Computed values

Within r2SCAN+rVV10, one triplet O2 molecule in a-As₂Se₃ (at one supercell's bottleneck, with a closest O–As contact of 2.91 Å and its centre 1.57 Å from the nearest atom of the empty host) (remark: not checked against measurements; a learned potential made the glass; the search can miss sites where the gas takes an electron or reacts; one of the path's saddles is unconfirmed, so the barrier may be too low) is found to have a barrier to permeation (highest point of the easiest path through the glass, relative to the free gas) of 0.57 eV, a barrier to diffusion (highest point of the easiest path through the glass, relative to the lowest site) of 0.81 eV and a zero-point correction to the barrier to permeation of 0.03 eV.
One triplet O2 molecule in a-GeSe₂ (at one supercell's bottleneck, with a closest O–Se contact of 3.01 Å and its centre 2.47 Å from the nearest atom of the empty host) was studied in r2SCAN+rVV10 (remark: not checked against measurements; a learned potential made the glass; the search can miss sites where the gas takes an electron or reacts; the top is approximate, as no saddle converged), where its barrier to permeation (highest point of the easiest path through the glass, relative to the free gas) equals 0.40 eV, its barrier to diffusion (highest point of the easiest path through the glass, relative to the lowest site) equals 0.66 eV and its zero-point correction to the barrier to permeation equals 0.02 eV.
One HF molecule in a-GeO₂ (at one cell's bottleneck, in a ring of 9 Ge and 9 O atoms, centred 2.08 Å from the nearest atom of the undisturbed glass, closest contact H to O 2.19 Å) was studied in r2SCAN+rVV10 (remark: not checked against measurements; a learned potential made the glass), where its barrier to permeation (highest point of the easiest path through the glass, relative to the free gas) equals -0.21 eV, its barrier to diffusion (highest point of the easiest path through the glass, relative to the lowest site) equals 0.58 eV and its zero-point correction to the barrier to permeation equals 0.04 eV.